First-principles data

crystal	symmetry	system	method	result
Ca2CdGe	Fmmm	+1% uniaxial strain along [001]	revPBE	density of states N(E) averaged over approximately E_F ± 0.2 eV 0.348 states/eV per atom; energy difference ΔE with respect to the unstrained lattice 0.548 meV atom⁻¹; applied uniaxial stress (σ > 0 for tension) 0.621 GPa
hexagonal MoP	-	+2.25% shear strain between [1-100] and [11-20]	AM05	density of states N(E) averaged over approximately E_F ± 0.2 eV 0.378 states/eV per atom; ⟨v_F⟩ 6.393 10⁵ m/s; energy difference ΔE with respect to the unstrained lattice 2.621 meV atom⁻¹; shear stress σ_s 2.635 GPa
CuS	C2/c, no. 15	-	PBEsol	density of states N(E) averaged over approximately E_F ± 0.2 eV 0.371 states/eV per atom; E − E(P42/mmc) -18.48 meV atom⁻¹
CrTaN₂	Pmm2, no. 25	-	PBE	density of states N(E) averaged over approximately E_F ± 0.2 eV 0.485 states/eV per atom; ⟨v_F⟩ 2.427 10⁵ m/s
B2 SiRu	-	-1.6% biaxial strain in the (001) plane	PBEsol	density of states N(E) averaged over approximately E_F ± 0.2 eV 0.111 states/eV per atom; energy difference ΔE with respect to the unstrained lattice 12.16 meV atom⁻¹; ⟨σ_∥⟩ (tension positive) -10.16 GPa
TaSiC₂	R3m, no. 160	-	vdW-DF	density of states N(E) averaged over approximately E_F ± 0.2 eV 0.389 states/eV per atom; ⟨v_F⟩ 3.662 10⁵ m/s
HfSrP₂	R3̄m, no. 166	at 1.5 GPa	revPBE	density of states N(E) averaged over approximately E_F ± 0.2 eV 0.135 states/eV per atom
HfZrN2	P-6m2	on the lattice of HfTiN2	optB88-vdW	density of states N(E) averaged over approximately E_F ± 0.2 eV 0.247 states/eV per atom; ⟨v_F⟩ 6.535 10⁵ m/s